According to ωB97M-V//ωB97X-D3(BJ), the gas-phase dissociative electron attachment e⁻ + WMe → W⁻ + CH3 (remark: not checked against measurements) has a thermochemical threshold at 0 K of 1.65 eV.

At the r2SCAN-D4//ωB97X-D3(BJ) level, the gas-phase dissociative ionization e⁻ + CH3CO → CH2=C=O⁺ + H + 2 e⁻ (parent molecule: acetyl radical) (remark: not checked against measurements) shows a thermochemical threshold at 0 K of 11.24 eV.

At the binary-encounter-Bethe (BEB) theory on Hartree-Fock orbitals with an ωB97M-V threshold level, gaseous PMe2(OtBu) (name: (tert-butoxy)dimethylphosphine) (remark: not checked against measurements) shows an electron-impact TICS at 70 eV of 20.9 Å², an electron-impact TICS at 100 eV of 20.5 Å², an electron-impact TICS at 200 eV of 16.2 Å², an electron-impact TICS at 500 eV of 9.52 Å² and an electron-impact TICS at 1000 eV of 5.77 Å².

At the ωB97M-V//r2SCAN+rVV10 level, the reaction AlH2* + F* + H2(g) → AlH3* + HF(g) at a top Al atom (originally bonded to 5 F) on non-crystalline AlF₃ (cell area 1.39 nm²) (remark: not checked against measurements; a state may be metastable; one site of one small amorphous model) shows a ligand uptake energy (negative = exothermic) of 2.26 eV.

According to r2SCAN+rVV10, an unsupported (100) nanosheet comprising 10 cationic layers of t-ZrO₂ (P42/nmc) (clean slab, indexed to a 3.6 × 3.6 × 5.2 Å bulk cell) (remark: this method missed its lab check; it may have no barrier to the lower form; only metastable) has an interlayer relaxation between cation layers 1 and 2 relative to the bulk (numbered from the surface, averaged over both faces) of -16.2 %, an interlayer relaxation between cation layers 2 and 3 relative to the bulk (numbered from the surface, averaged over both faces) of 9.4 %, an interlayer relaxation between cation layers 3 and 4 relative to the bulk (numbered from the surface, averaged over both faces) of -2.7 %, an interlayer relaxation between cation layers 4 and 5 relative to the bulk (numbered from the surface, averaged over both faces) of 1.5 % and an interlayer relaxation between cation layers 5 and 6 relative to the bulk (numbered from the surface, averaged over both faces) of -0.7 %.

At the harmonic transition-state theory on optB88-vdW//rev-vdW-DF2 level, the reaction Mo(NH2)(HF)F3* → Mo(NH2)F3* + HF* on Mo/N-terminated β-Mo2N(001) (remark: the same calculation in rev-vdW-DF2 missed its lab check on barriers) shows a log10(k_f/s⁻¹) at 200 °C of 11.3, a log10(k_f/s⁻¹) at 300 °C of 11.6 and a log10(k_f/s⁻¹) at 400 °C of 11.7.

At the DFT-LDA level, wurtzite GaN with Li on 2.08% of the cation sites and Si on 4.17% of the cation sites (stress-free, one quasi-random Ga45Si2LiN48 cell, single domain) (remark: not checked against measurements) shows a piezoelectric stress constant e33 of 0.83 C m⁻², a piezoelectric stress constant e31 of -0.46 C m⁻², a piezoelectric stress constant e15 of -0.32 C m⁻² and an e31,f of -0.67 C m⁻².

At the rev-vdW-DF2 level, SiH* on Rh(211) (A = 1.07 nm²) (remark: lies above a mixture of thinner and denser layers in rev-vdW-DF2) shows an eΦ at an adsorbate coverage of 13.1 per nm² of 4.41 eV and an average QTAIM (Bader) charge per adsorbate at 13.1 nm⁻² of 0.62 e.

According to B3LYP-D4/C-PCM with no outer waters, aqueous [AuCl(OH)(H2O)2]⁺ (square planar, singlet) has a r(Au–Cl) of 2.271 Å, an Au–O_OH distance of 1.943 Å, a shortest Au–O(aqua) bond length of 2.081 Å and a longest Au–OH2 bond length of 2.091 Å.

At the r2SCAN+rVV10 level, the reaction imidazole → C3H3N2* + H* (by C-H scission) on W(110) (clean surface) (supercell area of 1.13 nm²) shows a net Bader charge of the reacting W atom at the TS of 0.24 e, a net Bader charge of the reacting C atom at the TS of 0.28 e and a net Bader charge of the reacting H atom at the TS of -0.11 e.

At the rev-vdW-DF2 level, MoO₂_ads on molybdenum (111) (remark: this method missed its lab check) shows an adsorption energy, with more negative values meaning stronger binding of -7.38 eV and a ΔE_f (vs. Mo(s), H₂O(g), H₂(g)) of -3.11 eV.

According to rev-vdW-DF2, CH₂N* ⟶ HCN* + H* at the Si-terminated (011) facet of PtSi (lattice constants b < a < c) (remark: not checked against measurements) has a Δ_rE for separately adsorbed species of 0.12 eV.

At the r2SCAN meta-GGA level, a self-supporting film (orientation (111), thickness 1.07 nm) of AlNi (No. 221) (conduction along [101̄] at 300 K, decomposed by atomic-sphere projection, ordered array of 7.1 oxygen adatoms per nm² on the upper face of 13 atomic layers ending in aluminum on both sides) shows a relative contribution of atomic layer 6 from the top (nickel) to the ballistic conductance of 17.0 %, a relative contribution of atomic layer 7 from the top (aluminum) to the ballistic conductance of 1.4 %, a relative contribution of atomic layer 8 from the top (nickel) to the ballistic conductance of 17.6 %, a relative contribution of atomic layer 9 from the top (aluminum) to the ballistic conductance of 1.3 %, a relative contribution of atomic layer 10 from the top (nickel) to the ballistic conductance of 16.5 % and a relative contribution of atomic layer 11 from the top (aluminum) to the ballistic conductance of 1.7 %.

According to r2SCAN ΔSCF on r2SCAN+rVV10 geometries, a Cl atom (in AlCl2H5HfN3; bonded to Al) of the adsorbed product of the step Hf-N-H* + AlCl3 → Hf-N-AlCl2* + HCl (earlier: HfCl4 binds at N-H and loses Cl as HCl, then NH3 replaces the grafted group's Cl with NH2, releasing HCl (three times)) on β-Si₃N₄ (0001) facet functionalized with NH₂ at 6.0/nm² and NH at 6.0/nm² (coverage = 0.67/nm2) (remark: not checked against measurements; the product may have lower forms) has an E_B(Cl 2p3/2) − E_B(Cl 2p3/2, Cl bonded to Al in AlCl₃ gas) of -3.85 eV, an initial-state contribution to the Cl 2p3/2 core-level shift relative to Cl bonded to Al in gas-phase AlCl₃ of -2.91 eV and a Cl 2p3/2 final-state shift (screening part only) vs. Al-bonded Cl in AlCl₃(g) of -0.94 eV.

According to ωB97M-V/SMD//B3LYP-D4, the aqueous oxidation of the Si-Si bond of Si(SiH3)2(OH)-SiH3 (a cluster model of silicon) by H2O2 with F⁻ (+3 explicit H2O, [preassociated etchant] = 1 M, stepwise oxidation) (remark: this method missed its lab check) has an electronic part (gas phase) of the Gibbs activation barrier at 25 °C of -30.9 kJ mol⁻¹, a continuum solvation contribution to the Gibbs energy of activation at 25 °C of 63.8 kJ mol⁻¹, a zero-point energy contribution to the Gibbs free energy of activation at 25 °C of -5.9 kJ mol⁻¹, a thermal contribution to the activation enthalpy (excluding zero-point energy) at 25 °C of 1.2 kJ mol⁻¹ and an entropic contribution (−TΔS‡) to the Gibbs free energy of activation at 25 °C of 49.9 kJ mol⁻¹.

According to transition-state theory on HSE06-D3(BJ)//r2SCAN+rVV10, the reaction PH2C(CH3)3(g) → PHC(CH3)3* + H* (dissociative adsorption) at the two atoms of one dimer (bare As and bare As) on clean GaAs(001)-c(4×4)β surface (middle dimer in its block, cell area 1.28 nm²) (remark: r2SCAN+rVV10 missed its lab check on barriers) has a log10 k (s⁻¹) for barrier crossing from the adsorbed state, 400 °C of -2.1, a log10 k (s⁻¹) for barrier crossing from the adsorbed state, 550 °C of 0.6 and a log10 k (s⁻¹) for barrier crossing from the adsorbed state, 700 °C of 2.5.

At the r2SCAN meta-GGA level, polar orthorhombic (space group No. 29) ZrO₂ co-substituted with Al (6.25% of cation sites) and Sc (6.25% of cation sites) plus compensating O-site vacancies (3.12% of O sites) (fully relaxed, single Zr₂₈Al₂Sc₂O₆₂ SQS) (remark: not checked against measurements; a more distorted form of the stress-free polar phase is lower) shows a lattice constant a of 5.260 Å, a b of 5.065 Å and a c-axis length of 5.094 Å.

At the LAK on r2SCAN geometries level, a Ga atom (neighbours O at 1.84, 1.84, 1.85 and 1.86 Å; nearest metal Ga at 3.09 Å; 4.5 Å from the defect) at an O vacancy holding one H (charge 0; as H on metal; the missing O was bonded to 3 Ga; nearest metals Ga at 1.8 Å, Ga at 2.0 Å, Ga at 2.2 Å, Ga at 3.2 Å and Ga at 3.3 Å) in amorphous Ga₂O₃ (a-Ga₂O₃) (remark: a learned potential made the glass; this form is never the stable one in HSE06) shows an integrated s spin density within the atom's PAW sphere of 0.006 electrons, a p spin population ρ_p inside the atom's PAW sphere of 0.004 electrons and an atomic d spin population ρ_d within the PAW radius of 0.001 electrons.

At the r2SCAN meta-GGA level, Mo segregating to the (213̄1) twin boundary of hexagonal close-packed Ru (substitutional at a Ru site 0.9 Å from the GB plane, one solute per 0.93 nm²) (remark: this method missed its lab check) shows a segregation energy from substitutional solution in bulk ruthenium (negative when the solute is bound) of -0.10 eV.

According to CCSD(T)//PBE0-D3(BJ), the gas-phase reaction SiH3(NEtMe) → SiH2 + HNEtMe (remark: not checked against measurements) has a ΔH_rxn at 298 K of 268.8 kJ mol⁻¹.

At the r2SCAN meta-GGA level, a Ga atom (bonded to 4 O; 3.09 Å from the defect) at interstitial H (charge -1; as a hydroxyl; nearest metals In at 2.6 Å, In at 2.6 Å, Ga at 2.7 Å, Zn at 2.8 Å and In at 3.1 Å) in non-crystalline In–Ga–Zn oxide with [In]:[Ga]:[Zn] = 3:1:2 (remark: not checked against measurements; a learned potential made the glass; it may ionize in a larger cell; metals trap two of the electrons, and in HSE06 such forms are almost never as stable as charge +1; without the cell's charged background, about 0.2 eV higher per unit of positive charge; with the core hole its sign may differ) shows an initial-state contribution to the Ga 1s binding energy shift from the average over Ga atoms in the defect-free film of -0.10 eV and an initial-state Ga 1s core-level binding energy shift relative to the same atom in the defect-free structure of -0.13 eV.

According to r2SCAN+rVV10, the reaction O-H* + MoO2Cl2 → O-MoO2Cl* + HCl at a full inhibitor layer of trimethoxy(propyl)silane (bound by Si(nPr)(OMe)3 + H* → SiC5H13O2* + CH4O; 2.5 per nm²), less one molecule per cell, on amorphous HfO2 with 6.7 OH per nm² (1.19 nm² cell) (remark: an unconfirmed saddle; one patch of a glass that a learned potential made) has a transition-state H–Cl distance (reacting atoms) of 1.56 Å, a transition-state Mo–O distance (reacting atoms) of 1.84 Å, a transition-state O–H distance (reacting atoms) of 1.19 Å and a transition-state Mo–Cl distance (reacting atoms) of 3.12 Å.

At the r2SCAN+rVV10 level, HCl adsorbed on chlorinated α-Al2O3(0001), with 5.1 terminal Cl and 5.1 bridging OH per nm² (adsorbed as the whole molecule, 0.73 per square nanometre) shows a deformation energy of the surface of 0.27 eV, an E_def(adsorbate) of 0.01 eV, an interaction energy of the deformed adsorbate and surface of -0.47 eV, a nonlocal dispersion contribution to the adsorption energy of -0.17 eV, a ΔZPE_ads of 0.05 eV and an ω_max of the adsorbate (harmonic) of 2600 cm^-1.

According to rev-vdW-DF2, a single phosphorus solute atom on a substitutional site 2.4 Å below the (111) surface of aluminum has a Δz of P from the topmost clean-surface atoms (positive outward) of -2.51 Å, a distance of P from the ideal lattice position of 0.14 Å, a shortest P–Al distance of 2.73 Å, a q_Bader(P) of -1.57 e and a maximum host-atom displacement of 0.10 Å.

At the rev-vdW-DF2 on r2SCAN+rVV10 geometries level, isolated Rh atom on substrate-free 1T-TiS₂ single layer with a cross-layer S vacancy pair on nearest-neighbour top and bottom sites (remark: the same calculation in r2SCAN+rVV10 missed its lab check; includes a lasting relaxation of the sheet; the empty opening is metastable) shows a depth of the deepest binding site below the free-atom energy (positive if bound) of 5.47 eV, a transition-state energy for penetration relative to the free atom of -4.77 eV, a most favorable site energy, adatom on the perfect sheet as reference of -0.34 eV and an energy of the penetration transition state referenced to the adatom on the pristine sheet of 0.36 eV.

According to r2SCAN meta-GGA, an O atom (bonded to 2 In, 1 Ga and 1 Zn; 2.57 Å from the defect) at interstitial H (charge -1; as a hydroxyl; nearest metals Ga at 2.4 Å, Zn at 2.5 Å, Zn at 2.5 Å, Zn at 2.7 Å and Ga at 2.7 Å) in non-crystalline In–Ga–Zn oxide with [In]:[Ga]:[Zn] = 1:3:2 (remark: such values missed their lab check; a learned potential made the glass; metals trap two of the electrons, and in HSE06 such forms are almost never as stable as charge +1; includes a lasting rearrangement of the glass) has a C_Q(¹⁷O) of -4.17 MHz and a quadrupolar asymmetry parameter η_Q of 0.51.

At the rev-vdW-DF2 on r2SCAN+rVV10 geometries level, one Bi atom on free-standing graphene with a four-atom hole (one C and its three neighbours) whose 6 rim atoms each carry one H (remark: the same calculation in r2SCAN+rVV10 missed its lab check; may not be converged) shows a depth of the deepest binding site below the free-atom energy (positive if bound) of 0.76 eV, a transition-state energy for penetration relative to the free atom of 0.60 eV, a most favorable site energy, adatom on the perfect sheet as reference of -0.58 eV and an energy of the penetration transition state referenced to the adatom on the pristine sheet of 0.79 eV.

At the harmonic transition-state theory on RPBE//rev-vdW-DF2 level, Cl loss from MoOCl₄* to give MoOCl₃* and Cl* on the Si-terminated (101̄1) facet of hexagonal-phase MoSi₂ (remark: it probably has a faster way to split) shows a log10(k_f/s⁻¹) at 200 °C of 11.9, a log10(k_f/s⁻¹) at 300 °C of 12.1, a log10(k_f/s⁻¹) at 400 °C of 12.3, a log10 of the reverse rate constant in s⁻¹ at 300 °C, per site at unit coverages of 5.2 and a common logarithm of the reaction probability per molecule striking the surface from the gas at 300 °C of 0.0.

According to RPBE, Al diffusion along the coincidence interface of Cu(111) with N-terminated WC-type TaN(0001) (commensurate 4:3 interface supercell, rotated 30°, TaN strained -0.6%/-0.6%) (remark: the same calculation in r2SCAN missed its lab check; an idealized interface) has a sum of migration energy along [1̄01] and any defect formation energy of 0.66 eV, a sum of migration energy along [12̄1] and any defect formation energy of 0.66 eV, a minimum activation energy over directions, referenced to bulk diffusion of -0.98 eV and a Q_gb,min − Q_bulk + E_seg of -1.55 eV.

At the HSE06 on r2SCAN geometries level, an In atom (bonded to 6 O at 2.05 to 2.39 Å) in non-crystalline In–Ga–Zn oxide with [In]:[Ga]:[Zn] = 4:1:1 (quenched sample no. 4, free of defects) (remark: such values missed their lab check, which had only other elements; a learned potential made the glass) shows a C_Q(¹¹⁵In) of -238 MHz.

At the r2SCAN meta-GGA level, an In atom (bonded to 5 O; to 6 O without the defect; 2.38 Å from the defect) at an O vacancy (charge +2; the missing O was bonded to 3 In and 1 Ga; nearest metals Ga at 2.1 Å, In at 2.3 Å, In at 2.4 Å, In at 2.8 Å and Zn at 2.9 Å) in non-crystalline In–Ga–Zn oxide with [In]:[Ga]:[Zn] = 3:2:1 (remark: such values missed their lab check, which had only other elements; a learned potential made the glass; includes a lasting rearrangement of the glass) shows a C_Q(¹¹⁵In) of 207 MHz and a quadrupolar asymmetry parameter η_Q of 0.31.

At the HSE06 + Boltzmann transport with a constant mean free path level, Mg₂BaLi₂Ge₂ (No. 166) (r2SCAN lattice parameters and atomic positions) (remark: the same calculation in r2SCAN missed its lab check; its Fermi surface is small, so slight doping could change this greatly) shows an initial slope dρ_H/dB of the ordinary Hall resistivity for B ∥ a at 295 K (negative if electron-like) of -465 ×10⁻¹⁰ m³/C, an ordinary weak-field Hall coefficient at 295 K with the field along the c axis (negative for electron-like carriers) of 480 ×10⁻¹⁰ m³/C and an ordinary R_H at 295 K (low-field limit, directional average, negative if electron-like) of -150 ×10⁻¹⁰ m³/C.